formula & symmetry & functional & bulk modulus [GPa] \\
\hline
PdPt3P2Te6 & C2/m & MACE-MPA-0 (machine-learned potential) & 39 \\
monoclinic Hg3Cd2STe4 & Cm & DFT (PBEsol) & 44 \\
rosiaite (PbSb2O6) & - & optB88-vdW & 94 \\
hexagonal CuBaAs & P-6m2 & PET-MAD-S 1.6 (machine-learned potential) & 54 \\
cubic ZnIrTaMg & F-43m & MACE-MPA-0 (machine-learned potential) & 154 \\
tetragonal AlPt8 & I4/mmm & DFT (PBEsol) & 273 \\
monoclinic WV9 & P2_1/m & MACE-MPA-0 (machine-learned potential) & 197 \\
K2LiBP2 & C2/m & DFT (r2SCAN) & 24 \\
monoclinic NiRhY3 & P2_1/m & DFT (PBEsol) & 74 \\
TaNbW4 & P-3m1 & DFT (PBEsol) & 279 \\
monoclinic Pt3TeS5 & Cm & rVV10 & 50 \\
Ti2MoFe & P4/mmm & DFT (r2SCAN) & 190 \\